Q: What does r2SCAN meta-GGA give for hexagonal GdZrTaB6 (P63/mmc)?
A: The atomic volume is 10.4 Å^3/atom.

Q: What does r2SCAN meta-GGA give for cubic ZrRu2B (Fm-3m)?
A: The net magnetization is 0.00 Bohr magnetons per atom.